DFT results

With r2SCAN, we obtain for a Ga atom (bonded to 4 O; 3.85 Å from the defect) at interstitial H (charge -1; as a hydroxyl; nearest metals Ga at 2.2 Å, Ga at 2.3 Å, Ga at 2.3 Å, Ga at 2.6 Å and Ga at 2.7 Å) in amorphous In-Ga oxide (In:Ga = 1:5) (remark: not checked against measurements; a learned potential made the glass; metals trap two of the electrons, and in HSE06 such forms are almost never as stable as charge +1; includes a lasting rearrangement of the glass; without the cell's charged background, about 0.2 eV higher per unit of positive charge; with the core hole its sign may differ) an initial-state Ga 1s binding energy relative to the average for gallium in the defect-free film of 0.28 eV and an initial-state Ga 1s core-level binding energy shift relative to the same atom in the defect-free structure of 0.42 eV.
Calculations on a Ga atom (bonded to 5 O; 3.03 Å from the defect) at interstitial H (charge +1; as a hydroxyl; nearest metals Ga at 2.6 Å, In at 2.7 Å, In at 2.7 Å, Ga at 3.0 Å and Zn at 3.4 Å) in amorphous InGaZnO4 with r2SCAN (remark: not checked against measurements; a learned potential made the glass; includes a lasting rearrangement of the glass; without the cell's charged background, about 0.2 eV higher per unit of positive charge; with the core hole its sign may differ) yield an initial-state Ga 1s binding energy relative to the average for gallium in the defect-free film of 0.31 eV and an initial-state Ga 1s core-level binding energy shift relative to the same atom in the defect-free structure of -0.18 eV.